DFT results

wurtzite GaN [P63mc], Be on Ga's site next to Zn on Ga's site, charge -1, spin 1/2, about C1 symmetry, nucleus: Be with 4 N at 1.80 to 1.83 Å, part of the defect, 1.81 Å from the atom with the most spin | HSE | PAW-sphere p spin population of the atom: -0.004 electrons
sapphire (alumina), Re atom occupying an Al lattice site (ReAl), charge +2, spin 1, about C1 symmetry, nucleus: O with 3 Al at 1.88 to 2.05 Å and 1 Re at 1.95 Å, 1.95 Å from the atom with the most spin | HSE | PAW-sphere p spin population of the atom: 0.075 electrons
wurtzite AlN [P63mc], B on Al's site next to C on N's site, charge 0, spin 1/2, about C1 symmetry, nucleus: N with 4 Al at 1.87 to 1.90 Å, 3.04 Å from the atom with the most spin | HSE | PAW-sphere p spin population of the atom: 0.036 electrons
m-zirconia, complex formed by a F atom occupying an O lattice site and a Ga atom occupying a Zr lattice site (FO–GaZr), charge -1, spin 1/2, on the O site with 3 Zr at a mean 2.09 Å, about C1 symmetry, nucleus: O with 1 Ga at 2.04 Å and 3 Zr at 2.13 to 2.25 Å, 2.04 Å from the atom with the most spin | HSE (remark: this charge is never the stable one) | PAW-sphere p spin population of the atom: 0.017 electrons
B1 magnesium oxide, complex formed by a Na atom occupying a Mg lattice site and a Mg monovacancy (NaMg–VMg), charge -1, spin 1, about C2v symmetry, nucleus: O with 4 Mg at 2.02 to 2.17 Å and 1 Na at 2.25 Å, with the most spin, mean of 2 alike | HSE | PAW-sphere p spin population of the atom: 0.637 electrons
beta-Ga2O3 [C2/m], Pb on Ga's site, charge 0, spin 1/2, on the Ga site with 6 O at a mean 2.00 Å, about Cs symmetry, nucleus: O with 3 Ga at 1.87 to 2.07 Å and 1 Pb at 2.28 Å, 2.28 Å from the atom with the most spin | HSE (remark: this charge is never the stable one) | PAW-sphere p spin population of the atom: 0.070 electrons
monoclinic hafnium oxide [#14], complex formed by a Sn atom occupying a Hf lattice site and Cu in an interstitial position (Sn<sub>Hf</sub>–Cu<sub>i</sub>), charge 0, spin 1/2, about C1 symmetry, nucleus: O with 3 Hf at 2.12 to 2.26 Å and 1 Sn at 2.21 Å, 2.21 Å from the atom with the most spin | HSE (remark: this charge is never the stable one) | PAW-sphere p spin population of the atom: 0.033 electrons